When substitutional niobium on the titanium site (Nb_Ti) (3-fold site) in WTi2C2 in R3m (site fraction 1/14) is calculated with DFT-HSE06, the density of states within about 0.4 eV of the Fermi level is 0.205 states/eV per atom.
When ZnPtIrSc in F-43m is calculated with vdW-DF-cx, the density of states within about 0.4 eV of the Fermi level is 0.371 states/eV per atom.
We ran r2SCAN+D3(BJ)-ATM on substitutional zinc on the aluminum site (Zn_Al) (site 3 of 3) in Al8RhY2 in P4/mmm (with 6.25% zinc) and found that its density of states within about 0.4 eV of the Fermi level is 0.283 states/eV per atom.
We ran DFT-PBEsol on CoFeTi6 in C2/m and found that its density of states within about 0.4 eV of the Fermi level is 1.145 states/eV per atom and its energy of mixing from Ti3Fe and Ti3Co in the Immm structure is 2.310 meV/atom.
When Zr2B in R-3m is calculated with optB88-vdW, the density of states within about 0.4 eV of the Fermi level is 0.705 states/eV per atom.
When substitutional gallium on the silicon site (Ga_Si) (5-fold site) in Pd4ScLa2Si3 in C222 (site fraction 1/9) is calculated with DFT-PBEsol, the density of states within about 0.4 eV of the Fermi level is 0.649 states/eV per atom.
When neutral antisite copper on the aluminum sublattice (Cu_Al) (site 1 of 7) in Al7CuPt4 in R3m (48-atom simulation cell) is calculated with DFT-HSE06, the density of states within about 0.4 eV of the Fermi level is 0.324 states/eV per atom.
We ran DFT-r2SCAN on a neutral gallium vacancy defect (Vac_Ga) in GaAgAu2Ba in I-4m2 (25-atom simulation cell) and found that its density of states within about 0.4 eV of the Fermi level is 0.408 states/eV per atom.
When Ru substituting for Co (next to 4 Al, 4 Co and 4 Ta) in TaNbCo3Al3 in P4mm (1 in 12) is calculated with r2SCAN+rVV10, the density of states within about 0.4 eV of the Fermi level is 0.594 states/eV per atom, the spin polarisation near the Fermi level is -5.78 %, the net spin moment of the cell is 12.62 μB and the largest spin moment on one atom is 1.509 μB.
When neutral antisite tantalum on the tungsten sublattice (Ta_W) (6-fold site) in MoW2TaAs6 in Cm (30-atom simulation cell) is calculated with rev-vdW-DF2, the density of states within about 0.4 eV of the Fermi level is 0.427 states/eV per atom.
When substitutional bismuth on the tellurium site (Bi_Te) in 1T-NbTe2 in P-3m1 (with 12.5% bismuth) is calculated with optB88-vdW, the density of states within about 0.4 eV of the Fermi level is 0.646 states/eV per atom.
When NiTi2ZrSi4 in Pm is calculated with HISS (remark: doubtful: the average over energy may be far from the value at the Fermi level itself, and can even change the other way), the density of states within about 0.4 eV of the Fermi level is 0.357 states/eV per atom.
When Ga2TiV2 in P4/mbm is calculated with optB86b-vdW, the density of states within about 0.4 eV of the Fermi level is 0.879 states/eV per atom.
We ran r2SCAN+D3(BJ) on neutral antisite zinc on the palladium sublattice (Zn_Pd) in ZnPdYGe2 in I-4m2 (25-atom simulation cell) and found that its density of states within about 0.4 eV of the Fermi level is 0.251 states/eV per atom.
We ran DFT-HSE06 on Tl9SmTe6 in I4/m and found that its density of states within about 0.4 eV of the Fermi level is 0.458 states/eV per atom, its spin polarisation near the Fermi level is 32.93 % and its largest spin moment on one atom is 5.754 μB.
When Al5InCaBa4 in P-6m2 is calculated with MS0, the density of states within about 0.4 eV of the Fermi level is 0.589 states/eV per atom.
We ran DFT-r2SCAN on a neutral tantalum vacancy defect (Vac_Ta) (next to 2 Mo, 2 Ta and 4 W) in Mo2W5Ta5 in C2/m (36-atom simulation cell) and found that its density of states within about 0.4 eV of the Fermi level is 0.614 states/eV per atom.
We ran r2SCAN+rVV10 on a neutral aluminum vacancy defect (Vac_Al) in AlCo2Mo in P4/mmm (32-atom simulation cell) and found that its density of states within about 0.4 eV of the Fermi level is 0.569 states/eV per atom.
We ran SCAN+rVV10 on CuZnCr4S8 in F222 and found that its density of states within about 0.4 eV of the Fermi level is 0.291 states/eV per atom, its spin polarisation near the Fermi level is 71.40 % and its largest spin moment on one atom is 2.897 μB.
We ran vdW-DF3-opt2 on substitutional tin on the indium site (Sn_In) (site 1 of 2) in BiIn2Au2Sb in P-4m2 (with 12.5% tin) and found that its density of states within about 0.4 eV of the Fermi level is 0.422 states/eV per atom.
We ran DFT-PBEsol on a neutral gold vacancy defect (Vac_Au) (10-fold site) in AlAu2 in Cmc2_1 (36-atom simulation cell) and found that its density of states within about 0.4 eV of the Fermi level is 0.300 states/eV per atom.
When Al substituting for Ga in TiNb6Ga in Amm2 (1 in 4) is calculated with DFT-PBEsol, the density of states within about 0.4 eV of the Fermi level is 1.016 states/eV per atom.
We ran r2SCAN+SOC on substitutional gold on the vanadium site (Au_V) in D022 Al3V (with 20% gold) and found that its density of states within about 0.4 eV of the Fermi level is 0.348 states/eV per atom.
When Ru2NbTa in P4/mmm is calculated with rVV10, the density of states within about 0.4 eV of the Fermi level is 1.074 states/eV per atom.
We ran r2SCAN+D3(BJ)-ATM on a neutral palladium vacancy defect (Vac_Pd) (site 4 of 4) in Pd9TiY2 in P4/mmm (24-atom simulation cell) and found that its density of states within about 0.4 eV of the Fermi level is 0.337 states/eV per atom.
When NiPt2Co2Fe11 in Pmm2 is calculated with DFT-PBEsol, the density of states within about 0.4 eV of the Fermi level is 0.901 states/eV per atom, the spin polarisation near the Fermi level is -51.93 % and the largest spin moment on one atom is 2.786 μB.
We ran DFT-r2SCAN on Pt3NiPd8 in P1 and found that its density of states within about 0.4 eV of the Fermi level is 1.284 states/eV per atom, its spin polarisation near the Fermi level is -32.34 % and its largest spin moment on one atom is 1.278 μB.
When neutral antisite rhodium on the silver sublattice (Rh_Ag) in Ga2AgRh2 in P4/mbm (30-atom simulation cell) is calculated with DFT-r2SCAN, the density of states within about 0.4 eV of the Fermi level is 0.418 states/eV per atom.
We ran optPBE-vdW on substitutional nickel on the iron site (Ni_Fe) (site 4 of 4) in PtCo2Fe13 in P4/mmm (with 7.69% nickel) and found that its density of states within about 0.4 eV of the Fermi level is 0.841 states/eV per atom, its spin polarisation near the Fermi level is -38.83 %, its net spin moment of the cell is 35.77 μB and its largest spin moment on one atom is 2.663 μB.
When substitutional lead on the niobium site (Pb_Nb) in CrNbN in P4/nmm (site fraction 1/8) is calculated with DFT-r2SCAN, the density of states within about 0.4 eV of the Fermi level is 0.432 states/eV per atom.
When Si substituting for Ge in NpRh2Ge2 in I4/mmm (25% Si) is calculated with DFT-r2SCAN, the density of states within about 0.4 eV of the Fermi level is 0.644 states/eV per atom, the spin polarisation near the Fermi level is 34.27 %, the net spin moment of the cell is 8.754 μB and the largest spin moment on one atom is 3.823 μB.
When Nb4TeS7 in P3m1 is calculated with DFT (LDA), the density of states within about 0.4 eV of the Fermi level is 0.550 states/eV per atom.